Within r²SCAN+rVV10, Na₂Pd₅GeI₂Br₂ (space group I4/mmm, No. 139) (NM calculation) is found to have a calculated E_gap of 0.00 eV.

Within r²SCAN+rVV10, Mg₂SI₂(10-10) (space group P-3c1, No. 165) (remark: perhaps lowered by a distortion) is found to have a surface energy per unit area of 0.25 J m-2.